Calculated properties

the reaction Ru(tmm)(CO)3* + O* → Ru(CH2C(CH)CH2)(CO)3* + OH* on Ru(0001), tmm: trimethylenemethane by r2SCAN+rVV10//rev-vdW-DF2 (remark: this method puts whole depositions too far uphill; a ligand is bound by another atom than usual) -> reaction energy (each species adsorbed separately) -0.20 eV
reaction MoH2(EtCp)2* + O* → MoH2(cyclo[C(CH2CH2)CHCHCHCH])(EtCp)* + OH* on Mo(110) by r2SCAN+rVV10//rev-vdW-DF2 (remark: this method puts whole depositions too far uphill) -> reaction energy (each species adsorbed separately) 0.62 eV